Computed values

monoclinic WNiIr (#11), Va(Ni)^{×}; r2SCAN; vacancy-induced Δμ_tot 0.00 μ_B